Simulation summary

Crystal & Case & Functional & Remark & Areal density of N(film)–W(electrode) contacts [per nm²] & Minimum distance between N in the film and W in the electrode [Å] & Average N(film)–W(electrode) contact distance [Å] & Areal density of Ga(film)–W(electrode) contacts [per nm²] & Minimum distance between Ga in the film and W in the electrode [Å] & Average Ga(film)–W(electrode) contact distance [Å] \\
\hline
short-circuited WN(0001)/GaN(0001)/WN(0001) capacitor with a wurtzite film and N-terminated electrodes & 8 cation planes thick, NiAs-type WN strained to fit the film, abrupt single-domain model, at the interface that the polarization points away from & r²SCAN+rVV10 & not checked against measurements; an electrode reconstructed & 7.6 & 2.07 & 2.07 & 11.4 & 2.62 & 3.07 \\